{"compound": "monoclinic aluminum arsenate (AlAsO₄)", "space_group": "P2₁", "method": "MACE-MPA-0 (machine-learned potential)", "configurational energy (C2221 ordering taken as zero) [meV per atom]": 159.6}